DFT results

At the Stillinger-Weber (force field) level, hexagonal ordered Hg₀.₅Zn₀.₅S (space group P6₃mc, no. 186) (+0.8% [11-20] uniaxial strain) (remark: without LO-TO splitting) shows a highest optical phonon frequency at Γ of 449 cm-1.
At the DFT (LDA) level, trigonal tellurium (at p = 4.5 GPa) shows a lowest zone-centre optic mode frequency (negative when imaginary) of 79.27 cm-1.
At the DFT-PBE level, monoclinic ordered In₀.₅GaAl₀.₅O₃ (space group Cm, no. 8) ((001)-plane biaxial strain: -0.8%) shows a ΔE vs. the undeformed cell of 1.365 meV per atom and an average of the two in-plane principal stresses (tension taken as positive) of -2.374 GPa.
At the DFT-PBE level, orthorhombic Cd₂HgSSe₂ (space group Imm2, no. 44) shows a V/N of 28.8 Å³ per atom.
According to DFT-r2SCAN, HfWTi2O8 (space group Imm2) (-2.4% uniaxial strain along [010]) has a V/N of 11.1 Å³ per atom.
At the MACE-MPA-0+D3(BJ) (machine-learned potential) level, Ga4Se3S (space group P3m1) shows a V/N of 24.2 Å³ per atom.
At the SevenNet-l3i5 (machine-learned potential) level, orthorhombic ordered Sn₀.₅Si₀.₅O₂ (space group Pmma, no. 51) shows a V/N of 22.6 Å³ per atom.
At the DFT-r2SCAN level, Rb2BiPb3 (space group R-3m) (on the lattice of K2BiPb3) shows a mean nearest-neighbour distance of 3.521 angstrom and an average of the 16 shortest interatomic distances from the Rb site of 3.980 angstrom.